DFT results

3C-silicon carbide by SevenNet-0+D3(BJ) (machine-learned potential) → formation energy per atom -0.33 eV per atom; vs experimental value: formation enthalpy = -65.3 kJ/mol, or -0.338 eV/atom (β, cubic, 298 K)
RbSr2AsI2 [P-6m2] by r²SCAN (remark: doubtful: it includes the strain energy of another functional's geometry) → formation energy per atom -1.68 eV per atom
trigonal NbSiC2 [P3m1] by PET-OMat-S (machine-learned potential) → formation energy per atom 0.08 eV per atom
CaPt5 [P6/mmm] by SevenNet-l3i5 (machine-learned potential) → formation energy per atom -0.54 eV per atom
TiCrCo4 [F-43m] by PBE → formation energy per atom -0.06 eV per atom
In6NI3 [Fm-3m] by PET-MAD-S 1.6 (machine-learned potential) → formation energy per atom 0.09 eV per atom
Ga3As2Sb [I-4m2] by LDA → formation energy per atom -0.24 eV per atom
orthorhombic MnRu3 [Cmmm] by r²SCAN (remark: doubtful: it includes the strain energy of another functional's geometry) → formation energy per atom 0.31 eV per atom
hexagonal CoSb6Se2 [P-62m] by AM05 (remark: doubtful: it includes the strain energy of another functional's geometry) → formation energy per atom 0.17 eV per atom
HfMoZr2Te8, freestanding sheet by AM05 → formation energy per atom -0.60 eV per atom
hexagonal OsNBr [P-6m2] by MACE-MPA-0 (machine-learned potential) (remark: doubtful: it includes the strain energy of another functional's geometry) → formation energy per atom 0.96 eV per atom
tetragonal Ca2CuBiO4 [P4/mmm] by PBE → formation energy per atom -1.53 eV per atom
monoclinic Ba2CuMnF9 [P2_1] by PBE+U → formation energy per atom -3.24 eV per atom
SnLa2TiO6 [R-3] by SevenNet-l3i5 (machine-learned potential) → formation energy per atom -2.79 eV per atom
β-NaFeO2-type lithium indium selenide by PBEsol → formation energy per atom -0.84 eV per atom
orthorhombic Sn5CdO6 [Pmm2] by PBE+D3(BJ) → formation energy per atom -1.26 eV per atom
cubic LiRh2Sn [Fm-3m] by r²SCAN (remark: doubtful: it includes the strain energy of another functional's geometry) → formation energy per atom -0.58 eV per atom
TiN [P-6m2] by PBEsol → formation energy per atom -1.60 eV per atom; vs experimental value: TiN (rock-salt (B1), Fm-3m): formation enthalpy = -338 kJ/mol (293 K)
rhombohedral MgAl2S2Se2 [R-3m] by MACE-MPA-0+D3(BJ) (machine-learned potential) → formation energy per atom -1.16 eV per atom
tetragonal ordered W0.5Mo0.5S3 [P4/mmm] by r²SCAN → formation energy per atom -0.06 eV per atom
Al4TeSe2S [R3m] by LDA → formation energy per atom -0.62 eV per atom
tetragonal Hf2ZrGeO8 [I-42m] by PBE (remark: doubtful: it includes the strain energy of another functional's geometry) → formation energy per atom -3.05 eV per atom
B2 CaHg by RPBE → formation energy per atom -0.39 eV per atom; vs experimental value: formation enthalpy = -114 kJ/mol (298 K, Knudsen effusion mass spectrometry)
rhombohedral HfSi6C7 [R3m] by r2SCAN+rVV10 → formation energy per atom -0.26 eV per atom
TaWS2Se2 [P-6m2] by PET-OMat-S (machine-learned potential) (remark: doubtful: it includes the strain energy of another functional's geometry) → formation energy per atom -0.74 eV per atom
tetragonal Li2SrTa2S7 [I4/mmm] by r²SCAN (remark: doubtful: it includes the strain energy of another functional's geometry) → formation energy per atom -1.33 eV per atom
orthorhombic Sr2OI2 [Cmmm] by LAK (remark: doubtful: it includes the strain energy of another functional's geometry) → formation energy per atom -2.24 eV per atom
rhombohedral MgInAlO4 [R3m] by SevenNet-l3i5 (machine-learned potential) → formation energy per atom -2.40 eV per atom
monoclinic ordered Mg0.5Zn0.5O [C2/m] by r²SCAN (remark: doubtful: it includes the strain energy of another functional's geometry) → formation energy per atom -2.30 eV per atom
trigonal SnPd4Te5Se5 [P3m1] by LAK (remark: doubtful: it includes the strain energy of another functional's geometry) → formation energy per atom -0.10 eV per atom
monoclinic HfSn2PtSe8 [C2/m] by rSCAN (remark: doubtful: it includes the strain energy of another functional's geometry) → formation energy per atom -0.66 eV per atom
rhombohedral Sn2GeSiO8 [R3m] by PBE → formation energy per atom -1.66 eV per atom